Simulation summary

Formula & Symmetry & Method & Result \\
\hline
HoHSe & P$\bar{6}$m2, hexagonal & r2SCAN & elastic constant (C11) 188 GPa; elastic constant (C12) 52.3 GPa; elastic constant (C13) 37.0 GPa; elastic constant (C33) 198 GPa; elastic constant (C44) 69.7 GPa \\
Pd3Zn5 & Cmmm & r2SCAN & elastic constant (C11) 180 GPa; elastic constant (C12) 133 GPa; elastic constant (C13) 112 GPa; elastic constant (C22) 178 GPa; elastic constant (C23) 119 GPa; elastic constant (C33) 187 GPa \\